Within r²SCAN+SOC + Boltzmann transport with a constant relaxation time, LaCo2B2 (#139) (DFT-r2SCAN optimised crystal structure) (remark: the same calculation in r2SCAN missed its lab check on Hall coefficients for a constant mean free path) is found to have an ordinary weak-field Hall coefficient at 295 K (negative if electron-like) (field along a) of 0.138 ×10⁻¹⁰ m³/C, an ordinary weak-field Hall coefficient at 295 K (negative if electron-like) (field along c) of 4.30 ×10⁻¹⁰ m³/C and an ordinary weak-field Hall coefficient at 295 K (negative if electron-like) (averaged over directions) of 1.52 ×10⁻¹⁰ m³/C.